Calculated properties

Hf3SnSe8 [P2/m], sheet, 1 layer; HSE06+D3; ionisation energy: 6.31 eV
hexagonal Al2Hf6Pt [#189], cadmium at the aluminum position (Cd_Al), on 1 of 6 sublattice sites; WC (remark: doubtful: it includes the strain energy of another functional's geometry); substitutional energy: 1.19 eV
monoclinic Co4Ni [#12]; MACE-MPA-0 (machine-learned potential); cell volume per atom: 10.9 Å³/atom
B11 AuTi, arsenic at the gold position (As_Au), on 1 of 16 sublattice sites; PET-OMat-S (machine-learned potential); substitutional energy: 0.16 eV